DFT results

- monoclinic HfZr5C5 (C2/m): r2SCAN formation energy -0.9 eV per atom